DFT (r2SCAN) predicts that GdRhIrSi₂ (P4/nmm) has a theoretical density of 10.23 g/cm^3, a signed distance to the hull of all other phases (positive above) of 6 meV per atom, an energy of cohesion of 6.35 eV/atom and a total density of states (TDOS) at EF of 0.25 per eV per atom. r2SCAN0 gives BaCl2 (P-62m) a theoretical band-gap energy of 6.89 eV. In the lab, BaC2 (I4/mmm) shows a formation enthalpy of -74.9 kJ/mol, or -0.259 eV/atom (298.15 K). DFT (r2SCAN) predicts that tetragonal BaC₂ has a formation energy from the elements of -0.09 eV/atom. DFT (r2SCAN) gives Li₄Ge₇O₁₆ (R3̄m) an average volume per atom of 10.0 A^3/atom. DFT (r2SCAN) predicts that Ir₂Be₃ (P3̄m1) has a formation energy from the elements of -0.15 eV/atom. r2SCAN+U gives K₂FeAlO₄ (Pc) a formation energy from the elements of -2.31 eV/atom. PBE0 predicts that Rb₂KCdF₅ (P4/mmm) has a magnetic moment of 0.00 μB per atom. r2SCAN+U predicts that Ba₂MnTcO₆ (P6̄m2) has a maximum magnetic moment on an individual atom of 2.54 μ_B, a magnetisation μ0M of 0.00 T and a FM stabilisation energy against the most favourable competing order of -141 meV per magnetic atom. DFT (r2SCAN) gives Li2Mn4Au3 (Aem2) a theoretical density of 9.79 g/cm^3, an energy of cohesion of 3.28 eV/atom and a total density of states (TDOS) at EF of 0.342 per eV per atom. DFT (r2SCAN) predicts that AlTaP2N6 (C2/c) has a formation energy from the elements of -0.93 eV/atom. r2SCAN+rVV10 predicts that LuBiO₂Cl₂ (P4mm) has a theoretical band-gap energy of 3.40 eV. DFT (r2SCAN) predicts that Na₂WReO₆ (Fm3̄m) has a maximum magnetic moment on an individual atom of 0.81 μ_B, a magnetisation μ0M of 0.00 T, a magnitude of the spin polarisation P at the Fermi energy of 0.0 % and a FM stabilisation energy against the most favourable competing order of -135 meV per magnetic atom.